Computed values

Calculations on tetragonal TaO2(100)/orthorhombic Ag3PS4(010) with r2SCAN+rVV10 yield a shortest nearest-neighbour distance across the interface of 2.38 Å and an interface dipole of -0.35 eV.

Calculations on hexagonal Zn(0001)/tetragonal Ca2ZnN2(001) with r2SCAN+rVV10 yield a shortest nearest-neighbour distance across the interface of 2.01 Å and an interface dipole of 2.61 eV.